DFT results

MACE-MPA-0 (machine-learned potential) gives Sn₃PbSr₂Se₉ [C2] a formation energy of -0.68 eV/atom.
r²SCAN+rVV10 gives HfCoSi2 [Cmcm] a formation energy of -0.62 eV/atom.
PET-OMat-S (machine-learned potential) predicts that Co₅GeSi₄ [P4/m] has a formation energy of -0.33 eV/atom.
LDA gives TlKSe₂ [I4/mcm] (remark: doubtful: it includes the strain energy of another functional's geometry) a formation energy of -0.63 eV/atom.
PBEsol gives Pt₇Hf [I4/mmm] a formation energy of -0.56 eV/atom.
r2SCAN gives TiTaFeCo [F-43m] a formation energy of -0.23 eV/atom.
r2SCAN predicts that Ru₃CoNi₂Si₄ [P2/m] has a formation energy of -0.34 eV/atom.
r²SCAN+D3(BJ) predicts that CuCl₄ [C2/m] has a formation energy of -0.47 eV/atom.
r²SCAN+rVV10 predicts that TaRb₃S₂Se₂ [Fmm2] (remark: doubtful: it includes the strain energy of another functional's geometry) has a formation energy of -1.42 eV/atom.
SevenNet-l3i5 (machine-learned potential) predicts that Pd₂Ag₆Ru [Immm] has a formation energy of 0.19 eV/atom.
r2SCAN predicts that MgHgZn2Te2Se2 [P1] has a formation energy of -0.70 eV/atom.
MACE-MPA-0 (machine-learned potential) gives NiCo₄Ru₅ [P4/m] a formation energy of 0.19 eV/atom.